Simulation summary

* amorphous InGaZnO4 of low density (5.53 g/cm³), O atom (bonded to 1 In and 3 Zn; 2.92 Å from the defect) at an O vacancy (charge +2; the missing O was bonded to 1 In, 1 Ga and 1 Zn; nearest metals Zn at 2.4 Å, In at 2.5 Å, Ga at 2.7 Å, Zn at 3.0 Å and In at 3.2 Å): r2SCAN (remark: such values missed their lab check; a learned potential made the glass) ¹⁷O quadrupolar coupling constant C_Q 2.94 MHz, quadrupolar asymmetry parameter ηQ 0.66
* w-GaN:Y with Y at 16.7% of cation sites, film orientation (0001), -3% biaxial strain, Ga40Y8N48 simulation cell, one quasi-random structure: r2SCAN+rVV10 (remark: not checked against measurements) square of the thickness-mode electromechanical coupling factor kt 1.3 %